Computed values

Q: What does DFT (r2SCAN) give for BaSrPdF6 (Aea2)?
A: The crystallographic density Dx is 4.88 g/cm^3, the decomposition energy (negative if stable) is 14 meV/atom and the atomisation energy per atom is 4.75 eV/atom.

Task: estimate the DFT (r2SCAN) result for AgMgF5 (Imma).
Answer: crystallographic density Dx 3.42 g/cm^3, decomposition energy (negative if stable) 50 meV/atom and atomisation energy per atom 3.54 eV/atom

Q: What does DFT (r2SCAN) give for LaIrF6 (R-3m)?
A: The crystallographic density Dx is 7.27 g/cm^3, the decomposition energy (negative if stable) is 61 meV/atom and the atomisation energy per atom is 5.00 eV/atom.

Q: What does r2SCAN+rVV10 give for TlBa2NbO6 (R-3)?
A: The crystallographic density Dx is 7.49 g/cm^3, the decomposition energy (negative if stable) is -32 meV/atom and the atomisation energy per atom is 5.74 eV/atom.

Task: estimate the DFT (PBE) result for Sc2H (Pn-3m).
Answer: crystallographic density Dx 2.93 g/cm^3, atomisation energy per atom 3.79 eV/atom and N(EF) 1.27 per eV per atom

Q: What does DFT (r2SCAN) give for WPdP8 (P-31c)?
A: The crystallographic density Dx is 5.80 g/cm^3, the decomposition energy (negative if stable) is 33 meV/atom, the atomisation energy per atom is 4.18 eV/atom and the N(EF) is 0.10 per eV per atom.

Q: What does DFT (r2SCAN) give for Cs3SrTlSn3 (Cmc2_1)?
A: The crystallographic density Dx is 4.62 g/cm^3 and the atomisation energy per atom is 2.38 eV/atom.

Task: estimate the r2SCAN+rVV10 result for LiFeN (Pnma).
Answer: crystallographic density Dx 3.84 g/cm^3 and atomisation energy per atom 4.20 eV/atom

Q: What does r2SCAN+rVV10 give for V5O4F2 (P-3m1)?
A: The crystallographic density Dx is 5.26 g/cm^3 and the atomisation energy per atom is 5.89 eV/atom.

Q: What does DFT (r2SCAN) give for Rh2CuIn (Fm-3m)?
A: The crystallographic density Dx is 10.88 g/cm^3, the decomposition energy (negative if stable) is 54 meV/atom, the atomisation energy per atom is 4.49 eV/atom and the N(EF) is 0.76 per eV per atom.

Task: estimate the DFT (r2SCAN) result for LiClO4 (Pnma).
Answer: crystallographic density Dx 2.50 g/cm^3, decomposition energy (negative if stable) 63 meV/atom and atomisation energy per atom 3.02 eV/atom
Experiment gives LiClO4 (Pnma) a density of 2.43 g/cm³ (given as specific gravity).

Task: estimate the DFT (PBE) result for TaSe2 (Pnnm).
Answer: crystallographic density Dx 8.73 g/cm^3, decomposition energy (negative if stable) 195 meV/atom, atomisation energy per atom 5.08 eV/atom and N(EF) 0.33 per eV per atom
As measured, TaSe2 (α) has a density of 8.6 g/cm³.

Task: estimate the DFT (r2SCAN) result for Zr3Sn (P6_3/mmc).
Answer: crystallographic density Dx 7.30 g/cm^3, decomposition energy (negative if stable) 37 meV/atom, atomisation energy per atom 5.47 eV/atom and N(EF) 0.80 per eV per atom

Task: estimate the r2SCAN+U+rVV10 result for Na2CrCl4 (P2_1/c).
Answer: crystallographic density Dx 2.59 g/cm^3 and decomposition energy (negative if stable) 4 meV/atom

Task: estimate the r2SCAN+rVV10 result for Cs4AgCl5 (Amm2).
Answer: crystallographic density Dx 4.23 g/cm^3, decomposition energy (negative if stable) 26 meV/atom and atomisation energy per atom 3.27 eV/atom

Task: estimate the DFT (PBE) result for Ru2TaSi (I4/mmm).
Answer: crystallographic density Dx 11.81 g/cm^3, decomposition energy (negative if stable) -4 meV/atom, atomisation energy per atom 7.05 eV/atom and N(EF) 0.40 per eV per atom

Q: What does DFT (PBE) give for RbSrBi (P4/nmm)?
A: The crystallographic density Dx is 4.32 g/cm^3, the decomposition energy (negative if stable) is -39 meV/atom and the atomisation energy per atom is 2.33 eV/atom.

Task: estimate the DFT (PBE) result for KCuO (I4/mmm).
Answer: crystallographic density Dx 3.20 g/cm^3, decomposition energy (negative if stable) -60 meV/atom and atomisation energy per atom 3.49 eV/atom
In experiments on KCuO (KAgO type, I-4m2), the density is 3.27 g/cm³ (directly measured density).

Q: What does DFT (PBE) give for Ti2Co (I4/mcm) (non-spin-polarized)?
A: The crystallographic density Dx is 5.73 g/cm^3, the atomisation energy per atom is 5.46 eV/atom and the N(EF) is 1.37 per eV per atom.

Q: What does r2SCAN+D4 give for PNH2F2 (P2_1/m)?
A: The crystallographic density Dx is 1.90 g/cm^3 and the decomposition energy (negative if stable) is 149 meV/atom.

Task: estimate the r2SCAN+rVV10 result for La3TiBi5 (P6_3/mcm).
Answer: crystallographic density Dx 9.43 g/cm^3, decomposition energy (negative if stable) -19 meV/atom, atomisation energy per atom 4.34 eV/atom and N(EF) 0.33 per eV per atom

Task: estimate the DFT (PBE) result for Fe2Cr5S8 (P-3m1).
Answer: crystallographic density Dx 4.45 g/cm^3, decomposition energy (negative if stable) 71 meV/atom, atomisation energy per atom 4.23 eV/atom and N(EF) 0.34 per eV per atom

Q: What does DFT (r2SCAN) give for LaBiO2Te (Pnma)?
A: The crystallographic density Dx is 7.91 g/cm^3, the decomposition energy (negative if stable) is 37 meV/atom and the atomisation energy per atom is 4.96 eV/atom.

Q: What does DFT (r2SCAN) give for CsInSn2S6 (P-31m)?
A: The crystallographic density Dx is 3.63 g/cm^3, the decomposition energy (negative if stable) is -21 meV/atom and the atomisation energy per atom is 3.52 eV/atom.
In the lab, CsInSn2S6 (trigonal) shows a density of 3.681 g/cm³ (calculated from X-ray cell).

Task: estimate the DFT (r2SCAN) result for SrLuMn4P4 (P4/mmm).
Answer: crystallographic density Dx 5.85 g/cm^3, decomposition energy (negative if stable) 116 meV/atom, atomisation energy per atom 4.16 eV/atom and N(EF) 0.39 per eV per atom

Q: What does DFT (PBE) give for KNbF6 (Fm-3m)?
A: The crystallographic density Dx is 2.08 g/cm^3 and the atomisation energy per atom is 5.04 eV/atom.

Q: What does DFT (r2SCAN) give for 3R-AgCrO2?
A: The crystallographic density Dx is 6.70 g/cm^3, the decomposition energy (negative if stable) is -30 meV/atom and the atomisation energy per atom is 4.68 eV/atom.
Experiment gives AgCrO2 (R-3m) a density of 6.63 g/cm³ (delafossite type).

Task: estimate the DFT (r2SCAN) result for LaGdMoO6 (C222).
Answer: crystallographic density Dx 6.34 g/cm^3, decomposition energy (negative if stable) 9 meV/atom and atomisation energy per atom 6.55 eV/atom

Q: What does HSEsol give for CaCu4P2 (R-3m)?
A: The crystallographic density Dx is 5.82 g/cm^3 and the decomposition energy (negative if stable) is 27 meV/atom.

Q: What does rev-vdW-DF2 give for GeICl (P4mm)?
A: The crystallographic density Dx is 3.90 g/cm^3.

Q: What does DFT (r2SCAN) give for GdBe2Si2 (I4/mmm)?
A: The crystallographic density Dx is 5.16 g/cm^3, the atomisation energy per atom is 4.53 eV/atom and the N(EF) is 0.29 per eV per atom.

Q: What does DFT (r2SCAN) give for chalcopyrite-type LiPN2?
A: The crystallographic density Dx is 2.95 g/cm^3 and the atomisation energy per atom is 4.60 eV/atom.